Computed values

At the HSE06 level, Mg1 Pb1 Sn2 Te4 [P2/m] (remark: doubtful: the gap is so narrow that the bands may be crossed or inverted) shows a calculated lowest direct bandgap of 0.541 eV. According to DD-RSH-CAM, Al3 As4 Ga1 In2 P2 [Cm] (at 4 GPa) has a calculated lowest direct bandgap of 1.598 eV.